DFT results

We ran DFT (r2SCAN) on NaSr3SbO6 [No. 167] and found that its energy offset between the first and second valence bands is 0.00 eV.